LaNiIn4 [Cmcm], r²SCAN geometry, a < c < b setting
functional: HSE06 + Boltzmann transport with a constant mean free path
remark: the same calculation in r2SCAN missed its lab check; a component's sign depends on the scattering that is assumed
ordinary Hall coefficient for B ∥ a and ωcτ ≪ 1 at 295 K (RH < 0 for electrons): 1.10 ×10⁻¹⁰ m³/C
weak-field ordinary Hall coefficient at 295 K with the magnetic field along the b axis: 3.93 ×10⁻¹⁰ m³/C
ordinary part of the weak-field Hall coefficient at 295 K for H//c (RH < 0 if electron-like): 4.58 ×10⁻¹⁰ m³/C
ordinary RH at 295 K (low-field limit, directional average, negative if electron-like): 3.21 ×10⁻¹⁰ m³/C

IrCuAl2 [Cmme], r²SCAN geometry, a < c < b setting
functional: HSE06 + Boltzmann transport with a constant mean free path
remark: the same calculation in r2SCAN missed its lab check; a component's sign depends on the scattering that is assumed; so anisotropic that a polycrystal's value can lie far from the mean
ordinary Hall coefficient for B ∥ a and ωcτ ≪ 1 at 295 K (RH < 0 for electrons): 27.1 ×10⁻¹⁰ m³/C
weak-field ordinary Hall coefficient at 295 K with the magnetic field along the b axis: 3.73 ×10⁻¹⁰ m³/C
ordinary part of the weak-field Hall coefficient at 295 K for H//c (RH < 0 if electron-like): -25.7 ×10⁻¹⁰ m³/C
ordinary RH at 295 K (low-field limit, directional average, negative if electron-like): 1.71 ×10⁻¹⁰ m³/C

Y2RhSi3 [P6_3/mmc], geometry optimized at the r²SCAN level
functional: r²SCAN + Boltzmann transport with a constant relaxation time
remark: this method missed its lab check on Hall coefficients for a constant mean free path
ordinary Hall coefficient for B ∥ a and ωcτ ≪ 1 at 295 K (RH < 0 for electrons): 3.27 ×10⁻¹⁰ m³/C
ordinary part of the weak-field Hall coefficient at 295 K for H//c (RH < 0 if electron-like): 30.0 ×10⁻¹⁰ m³/C
ordinary RH at 295 K (low-field limit, directional average, negative if electron-like): 12.2 ×10⁻¹⁰ m³/C

Mg [I4/mmm], r2SCAN structure
functional: r²SCAN + Boltzmann transport with a constant relaxation time
remark: this method missed its lab check on Hall coefficients for a constant mean free path; in the main functional it relaxed into a higher symmetry; the lattice has imaginary phonons at 295 K in one or more functionals
ordinary Hall coefficient for B ∥ a and ωcτ ≪ 1 at 295 K (RH < 0 for electrons): -0.510 ×10⁻¹⁰ m³/C
ordinary part of the weak-field Hall coefficient at 295 K for H//c (RH < 0 if electron-like): -0.511 ×10⁻¹⁰ m³/C
ordinary RH at 295 K (low-field limit, directional average, negative if electron-like): -0.511 ×10⁻¹⁰ m³/C

Mo3NiB3 [Cmcm], relaxed using the r2SCAN functional, a the shortest axis and c the longest
functional: LAK + Boltzmann transport with a constant mean free path
remark: the same calculation in r2SCAN missed its lab check
ordinary Hall coefficient for B ∥ a and ωcτ ≪ 1 at 295 K (RH < 0 for electrons): -3.06 ×10⁻¹⁰ m³/C
weak-field ordinary Hall coefficient at 295 K with the magnetic field along the b axis: -1.17 ×10⁻¹⁰ m³/C
ordinary part of the weak-field Hall coefficient at 295 K for H//c (RH < 0 if electron-like): -3.61 ×10⁻¹⁰ m³/C
ordinary RH at 295 K (low-field limit, directional average, negative if electron-like): -2.62 ×10⁻¹⁰ m³/C

Ni2ZrSn [Fm-3m]
functional: PBEsol + Boltzmann transport with electron-phonon scattering
remark: the same calculation in r2SCAN missed its lab check on Hall coefficients for a constant mean free path
weak-field ordinary Hall coefficient at 295 K: 3.40 ×10⁻¹⁰ m³/C
phonon-limited μH(295 K): 6.0 cm2/V·s

CaGaN [P4/nmm], geometry optimized at the r²SCAN level
functional: r²SCAN + Boltzmann transport with a constant relaxation time
remark: this method missed its lab check on Hall coefficients for a constant mean free path; so anisotropic that a polycrystal's value can lie far from the mean
ordinary Hall coefficient for B ∥ a and ωcτ ≪ 1 at 295 K (RH < 0 for electrons): -10.5 ×10⁻¹⁰ m³/C
ordinary part of the weak-field Hall coefficient at 295 K for H//c (RH < 0 if electron-like): -0.483 ×10⁻¹⁰ m³/C
ordinary RH at 295 K (low-field limit, directional average, negative if electron-like): -7.14 ×10⁻¹⁰ m³/C

Al5Mo [R-3c], r2SCAN structure
functional: r²SCAN + Boltzmann transport with a constant relaxation time
remark: this method missed its lab check on Hall coefficients for a constant mean free path
ordinary Hall coefficient for B ∥ a and ωcτ ≪ 1 at 295 K (RH < 0 for electrons): -2.15 ×10⁻¹⁰ m³/C
ordinary part of the weak-field Hall coefficient at 295 K for H//c (RH < 0 if electron-like): -2.57 ×10⁻¹⁰ m³/C
ordinary RH at 295 K (low-field limit, directional average, negative if electron-like): -2.29 ×10⁻¹⁰ m³/C

ordered Mg0.5Zn0.5Ag [Fm-3m]
functional: PBEsol + Boltzmann transport with electron-phonon scattering
remark: the same calculation in r2SCAN missed its lab check on Hall coefficients for a constant mean free path
weak-field ordinary Hall coefficient at 295 K: 0.283 ×10⁻¹⁰ m³/C
phonon-limited μH(295 K): 6.0 cm2/V·s

Ir6Sn5B2 [P-62m], geometry optimized at the r²SCAN level
functional: LAK + Boltzmann transport with a constant relaxation time
remark: the same calculation in r2SCAN missed its lab check on Hall coefficients for a constant mean free path
ordinary Hall coefficient for B ∥ a and ωcτ ≪ 1 at 295 K (RH < 0 for electrons): 9.79 ×10⁻¹⁰ m³/C
ordinary part of the weak-field Hall coefficient at 295 K for H//c (RH < 0 if electron-like): -1.04 ×10⁻¹⁰ m³/C
ordinary RH at 295 K (low-field limit, directional average, negative if electron-like): 6.18 ×10⁻¹⁰ m³/C

SrPdIn4 [Cmcm], r²SCAN geometry, a < c < b setting
functional: HSE06 + Boltzmann transport with a constant relaxation time
remark: the same calculation in r2SCAN missed its lab check on Hall coefficients for a constant mean free path; a component's sign depends on the scattering that is assumed
ordinary Hall coefficient for B ∥ a and ωcτ ≪ 1 at 295 K (RH < 0 for electrons): -0.423 ×10⁻¹⁰ m³/C
weak-field ordinary Hall coefficient at 295 K with the magnetic field along the b axis: -0.029 ×10⁻¹⁰ m³/C
ordinary part of the weak-field Hall coefficient at 295 K for H//c (RH < 0 if electron-like): 1.95 ×10⁻¹⁰ m³/C
ordinary RH at 295 K (low-field limit, directional average, negative if electron-like): 0.499 ×10⁻¹⁰ m³/C

V3Ga2N [P4_132], geometry optimized at the r²SCAN level
functional: LAK + Boltzmann transport with a constant mean free path
remark: the same calculation in r2SCAN missed its lab check; a lower, magnetic state may exist; the mean Hall coefficient's sign depends on the scattering that is assumed
weak-field ordinary Hall coefficient at 295 K: -0.271 ×10⁻¹⁰ m³/C

TaPt3 [Pmmn], r²SCAN geometry, a < c < b setting
functional: HSE06 + Boltzmann transport with a constant relaxation time
remark: the same calculation in r2SCAN missed its lab check on Hall coefficients for a constant mean free path; so anisotropic that a polycrystal's value can lie far from the mean
ordinary Hall coefficient for B ∥ a and ωcτ ≪ 1 at 295 K (RH < 0 for electrons): 7.56 ×10⁻¹⁰ m³/C
weak-field ordinary Hall coefficient at 295 K with the magnetic field along the b axis: 1.66 ×10⁻¹⁰ m³/C
ordinary part of the weak-field Hall coefficient at 295 K for H//c (RH < 0 if electron-like): 2.31 ×10⁻¹⁰ m³/C
ordinary RH at 295 K (low-field limit, directional average, negative if electron-like): 3.84 ×10⁻¹⁰ m³/C

LiGa [Fd-3m], geometry optimized at the r²SCAN level
functional: HSE06 + Boltzmann transport with a constant mean free path
remark: the same calculation in r2SCAN missed its lab check; may not be converged
weak-field ordinary Hall coefficient at 295 K: 21.0 ×10⁻¹⁰ m³/C

ordered Mg0.75Hg0.25 [R32], geometry optimized at the r²SCAN level
functional: r²SCAN+SOC + Boltzmann transport with a constant mean free path
remark: the same calculation in r2SCAN missed its lab check; the mean Hall coefficient's sign depends on the scattering that is assumed
ordinary Hall coefficient for B ∥ a and ωcτ ≪ 1 at 295 K (RH < 0 for electrons): -1.24 ×10⁻¹⁰ m³/C
ordinary part of the weak-field Hall coefficient at 295 K for H//c (RH < 0 if electron-like): -0.116 ×10⁻¹⁰ m³/C
ordinary RH at 295 K (low-field limit, directional average, negative if electron-like): -0.868 ×10⁻¹⁰ m³/C

LuNi4Sn [F-43m], geometry optimized at the r²SCAN level
functional: r²SCAN + Boltzmann transport with a constant relaxation time
remark: this method missed its lab check on Hall coefficients for a constant mean free path
weak-field ordinary Hall coefficient at 295 K: 1.57 ×10⁻¹⁰ m³/C

Zr3Ga5 [Cmcm], r2SCAN-optimized geometry with lattice parameters b < a < c
functional: HSE06 + Boltzmann transport with a constant mean free path
remark: the same calculation in r2SCAN missed its lab check
ordinary Hall coefficient for B ∥ a and ωcτ ≪ 1 at 295 K (RH < 0 for electrons): 8.84 ×10⁻¹⁰ m³/C
weak-field ordinary Hall coefficient at 295 K with the magnetic field along the b axis: 5.14 ×10⁻¹⁰ m³/C
ordinary part of the weak-field Hall coefficient at 295 K for H//c (RH < 0 if electron-like): 5.51 ×10⁻¹⁰ m³/C
ordinary RH at 295 K (low-field limit, directional average, negative if electron-like): 6.50 ×10⁻¹⁰ m³/C

Ni3Ti-type ZrPt3, geometry optimized at the r²SCAN level
functional: r²SCAN+SOC + Boltzmann transport with a constant mean free path
remark: the same calculation in r2SCAN missed its lab check; a component's sign depends on the scattering that is assumed; so anisotropic that a polycrystal's value can lie far from the mean
ordinary Hall coefficient for B ∥ a and ωcτ ≪ 1 at 295 K (RH < 0 for electrons): -11.7 ×10⁻¹⁰ m³/C
ordinary part of the weak-field Hall coefficient at 295 K for H//c (RH < 0 if electron-like): 40.3 ×10⁻¹⁰ m³/C
ordinary RH at 295 K (low-field limit, directional average, negative if electron-like): 5.66 ×10⁻¹⁰ m³/C

LaSn [Cmcm], r2SCAN-relaxed structure, c < a < b
functional: r²SCAN + Boltzmann transport with a constant mean free path
remark: this method missed its lab check; so anisotropic that a polycrystal's value can lie far from the mean
ordinary Hall coefficient for B ∥ a and ωcτ ≪ 1 at 295 K (RH < 0 for electrons): 1.26 ×10⁻¹⁰ m³/C
weak-field ordinary Hall coefficient at 295 K with the magnetic field along the b axis: 4.40 ×10⁻¹⁰ m³/C
ordinary part of the weak-field Hall coefficient at 295 K for H//c (RH < 0 if electron-like): 2.93 ×10⁻¹⁰ m³/C
ordinary RH at 295 K (low-field limit, directional average, negative if electron-like): 2.86 ×10⁻¹⁰ m³/C

La4As3 [I-43d], geometry optimized at the r²SCAN level
functional: HSE06 + Boltzmann transport with a constant relaxation time
remark: the same calculation in r2SCAN missed its lab check on Hall coefficients for a constant mean free path; without dispersion, so weakly bound layers or chains may lie too far apart; the mean Hall coefficient's sign depends on the scattering that is assumed
weak-field ordinary Hall coefficient at 295 K: 1.96 ×10⁻¹⁰ m³/C

PtHg [P4/mmm]
functional: RPBE + Boltzmann transport with electron-phonon scattering
remark: the same calculation in r2SCAN missed its lab check on Hall coefficients for a constant mean free path
ordinary Hall coefficient for B ∥ a and ωcτ ≪ 1 at 295 K (RH < 0 for electrons): -0.826 ×10⁻¹⁰ m³/C
ordinary part of the weak-field Hall coefficient at 295 K for H//c (RH < 0 if electron-like): 0.566 ×10⁻¹⁰ m³/C
ordinary RH at 295 K (low-field limit, directional average, negative if electron-like): -0.362 ×10⁻¹⁰ m³/C
μ_Hall (295 K, e-ph scattering only, from direction-averaged quantities): 6.5 cm2/V·s

K (potassium) [Cmcm], relaxed using the r2SCAN functional, a the shortest axis and c the longest
functional: HSE06 + Boltzmann transport with a constant mean free path
remark: the same calculation in r2SCAN missed its lab check; in the main functional it relaxed into a higher symmetry
ordinary Hall coefficient for B ∥ a and ωcτ ≪ 1 at 295 K (RH < 0 for electrons): -4.86 ×10⁻¹⁰ m³/C
weak-field ordinary Hall coefficient at 295 K with the magnetic field along the b axis: -4.84 ×10⁻¹⁰ m³/C
ordinary part of the weak-field Hall coefficient at 295 K for H//c (RH < 0 if electron-like): -4.79 ×10⁻¹⁰ m³/C
ordinary RH at 295 K (low-field limit, directional average, negative if electron-like): -4.83 ×10⁻¹⁰ m³/C

Nb4AlC3 MAX phase, geometry optimized at the r²SCAN level
functional: HSE06 + Boltzmann transport with a constant relaxation time
remark: the same calculation in r2SCAN missed its lab check on Hall coefficients for a constant mean free path; so anisotropic that a polycrystal's value can lie far from the mean
ordinary Hall coefficient for B ∥ a and ωcτ ≪ 1 at 295 K (RH < 0 for electrons): -7.70 ×10⁻¹⁰ m³/C
ordinary part of the weak-field Hall coefficient at 295 K for H//c (RH < 0 if electron-like): -3.61 ×10⁻¹⁰ m³/C
ordinary RH at 295 K (low-field limit, directional average, negative if electron-like): -6.34 ×10⁻¹⁰ m³/C

Mg2Pb [Pnma], r2SCAN structure, axes b < a < c
functional: r²SCAN+SOC + Boltzmann transport with a constant mean free path
remark: the same calculation in r2SCAN missed its lab check; a component's sign depends on the scattering that is assumed
ordinary Hall coefficient for B ∥ a and ωcτ ≪ 1 at 295 K (RH < 0 for electrons): 0.904 ×10⁻¹⁰ m³/C
weak-field ordinary Hall coefficient at 295 K with the magnetic field along the b axis: -17.4 ×10⁻¹⁰ m³/C
ordinary part of the weak-field Hall coefficient at 295 K for H//c (RH < 0 if electron-like): -5.88 ×10⁻¹⁰ m³/C
ordinary RH at 295 K (low-field limit, directional average, negative if electron-like): -7.46 ×10⁻¹⁰ m³/C